Ru2Co3 (space group Immm), (001) surface, 12.6 Å film / PBEsol+SOC / magnetic moment per atom 1.01 μB/atom
rhombohedral KOsF6 (space group R-3), (11-20) slab, 11.3 Å thin film / HSE06 / magnetic moment per atom 0.38 μB/atom
orthorhombic NaNpCO5 (space group Pmn2_1), (100) slab, 7.3 Å thin film / HISS / magnetic moment per atom 0.25 μB/atom
Mn2Co3Si (space group Cmmm), (010) surface, 11.9 Å film / PBEsol / magnetic moment per atom 1.44 μB/atom